Simulation summary

Compound, Symmetry, Case, Functional, Remark, Result
Sc₃As₂Se, No. 164, -, PET-MAD-S 1.6 (machine-learned potential), -, atomic volume 20.5 A^3/atom
TiCl3, -, sheet, HSEsol, -, magnetization M 0.25 μB/atom
ZrCo₂Al, No. 123, P4/mmm atomic arrangement with 33% mixed pairs, MS0, -, density of states within about 0.4 eV of the Fermi energy 0.793 states/eV per atom
neptunium tribromide, No. 176, "(0001) biaxial strain, ε = +0.8%", PBEsol+U+SOC, -, magnetization M 0.91 μB/atom
K2LiSb, Cmcm, -, DFT (PBEsol), without LO-TO splitting, highest Γ-point phonon frequency 451 cm^-1
Ba₄PBiO, No. 107, -, hybrid DFT (HSE06), -, calculated bandgap 1.15 eV
Ag2ZnBr2I2, P1, -, PET-OMat-S (machine-learned potential), without LO-TO splitting, highest Γ-point phonon frequency 189 cm^-1
Pb₂Mg₂SeTe₃, No. 115, -, LAK, -, hole effective mass (harmonic mean over directions) 0.691 m0